First-principles data

DFT (r2SCAN) predicts that Sr2Sn2AsP in P4mm has a ρ (I ∥ a) at room temperature of 39 micro-ohm cm and a ρ (I ∥ c) at room temperature of 200 micro-ohm cm. DFT (r2SCAN) predicts that Cu<sub>3</sub>Ag in Pmma, #51 has a high-energy cut-off of the phonon spectrum of 30 meV. r2SCAN+rVV10 gives Ba<sub>6</sub>N<sub>2</sub>Te<sub>3</sub> in R-3c, #167 a calculated bandgap energy of 1.8 eV. DFT (r2SCAN) gives double perovskite Ca<sub>2</sub>AlTaO<sub>6</sub> a √⟨u_a²⟩ of Ca at 298 K of 0.078 angstrom, an rms displacement u<sub>rms</sub> of Ca along [010] at T = 298 K of 0.082 angstrom, an rms displacement of Ca along c at 298 K of 0.079 angstrom, a √⟨u_a²⟩ of Al at 298 K of 0.058 angstrom, an rms displacement u<sub>rms</sub> of Al along [010] at T = 298 K of 0.058 angstrom and an rms displacement of Al along c at 298 K of 0.057 angstrom. r2SCAN+U and HSE06 predicts that NiHfTeO<sub>6</sub> in P-31c, #163 has a static ε<sub>r</sub> of 13. r2SCAN + spin-orbit coupling predicts that electrons in the conduction band of Tl<sub>2</sub>AlF<sub>5</sub> in Cmcm, #63 has a maximum power factor divided by relaxation time at room temperature with a Seebeck coefficient magnitude of at least 100 μV/K of 6.0 ×10¹⁰ W/(m K² s). DFT (r2SCAN) predicts that CaO2 in Pna21 has a 1D u<sub>rms</sub>(Ca) at 0 K of 0.046 angstrom and a 1D u<sub>rms</sub>(O) at 0 K of 0.060 angstrom. DFT (r2SCAN) gives EuHCl in P4/nmm a 1D u<sub>rms</sub>(Eu) at 298 K of 0.094 angstrom, a 1D u<sub>rms</sub>(H) at 298 K of 0.153 angstrom and a 1D u<sub>rms</sub>(Cl) at 298 K of 0.107 angstrom.